| Formula | Case | Theory | Remark | Result |
|---|---|---|---|---|
| amorphous SiO2 with 4.1 OH per nm² | reaction Ru(C6H6)(chd) → Ru(C6H6)* + chd (Ru(C6H6)(chd) = (benzene)(1,3-cyclohexadiene)ruthenium) at a full inhibitor layer of (dimethylamino)trimethylsilane (bound by SiMe3(NMe2) + H* → SiC3H9* + C2H7N; 2.8 per nm²), 1.45 nm² cell, gas at 10 Pa | transition-state theory on rev-vdW-DF2//r2SCAN+rVV10 | not checked against measurements; a higher saddle may lie on the way; a spectator ligand has slipped on or left its metal; from a constrained structure, not a true saddle; one patch of a glass that a learned potential made; the constraint may raise the top; the slab has a lower form; the true top may be higher; with estimated vibrations | lg(r_net / s⁻¹) per site, competing pathways excluded, T = 150 °C -50.7; lg(r_net / s⁻¹) per site, competing pathways excluded, T = 250 °C -41.3; lg(r_net / s⁻¹) per site, competing pathways excluded, T = 350 °C -34.8 |
| vacancy-compensated Sr-doped Pca2₁ ZrO2 (Sr on 6.25% of cation sites, vacancies on 3.12% of O sites) with the dopants filling adjacent cation planes normal to b in turn | stress-free, Zr30Sr2O62 cell | DFT-LDA | not checked against measurements | lattice constant a 5.230 Å; b-axis lattice parameter 5.022 Å; unit-cell dimension along the c axis 5.078 Å |
| inward diffusion of O at the Si-terminated MnP-type RhSi(011) surface | axes b < a < c, 1.3 O atoms/nm², from its most stable site on the surface to that up to 2.15 Å deep | rev-vdW-DF2 + harmonic transition-state theory | not checked against measurements | common logarithm of the first-order rate constant (s⁻¹) at 200 °C -14.2; common logarithm of the first-order rate constant (s⁻¹) at 300 °C -9.5; common logarithm of the first-order rate constant (s⁻¹) at 400 °C -6.2 |
| ZrO2 (polar orthorhombic Pca2₁) doped with Sr on 3.12% of the cation sublattice and charge-balanced by vacancies on 1.56% of O sites | clamped to the polar phase's (001) plane at -3% biaxial strain, in its own lowest orientation, one quasi-random Zr31SrO63 cell | DFT (PBEsol) | not checked against measurements | relative energy with respect to the ferroelectric Pca2_1 film -57.9 meV per formula unit |
| (10-14) NiCl2 surface | reaction Ni(OiPr)2* → Ni vacancy + Ni(OiPr)2(g) at a top Ni atom (originally bonded to 5 Cl), 1.44 nm² cell | rev-vdW-DF2//r2SCAN+rVV10 | not checked against measurements | desorption energy (E_des) of the etch product 2.51 eV |
| organosilicate glass (SiCOH) with CH2 as a quarter of its bridges (modelled as Si32C16O48H32) | one Ar atom, at one cell's bottleneck, centred 1.65 Å from the nearest atom of the undisturbed glass, closest contact Ar to H 2.33 Å | PBE0-D3(BJ) on r2SCAN+rVV10 geometries | not checked against measurements; the glass is a bond-switching model | percolation barrier for permeation through the glass, measured from the free gas 0.36 eV; E_a for diffusion (highest transition state on the easiest route through the glass vs. the most stable site) 0.59 eV |
| reaction RuHF(g) + e⁻ → RuH⁺(g) + F(g) + 2e⁻ | - | PBE0-D3(BJ)//ωB97X-D3(BJ) | not checked against measurements; a ground state's spin is unsure | thermodynamic threshold (T = 0 K) 12.57 eV |
| non-crystalline In–Ga–Zn oxide with [In]:[Ga]:[Zn] = 2:2:1 | In atom (bonded to 5 O; to 6 O without the defect; 2.80 Å from the defect) at interstitial H (charge -1; as a hydroxyl; nearest metals In at 2.5 Å, In at 2.7 Å, Ga at 2.8 Å, In at 2.8 Å and In at 2.9 Å) | HSE06 on r2SCAN geometries | such values missed their lab check, which had only other elements; a learned potential made the glass; metals trap two of the electrons, and in HSE06 such forms are almost never as stable as charge +1 | ¹¹⁵In quadrupolar coupling constant C_Q 327 MHz |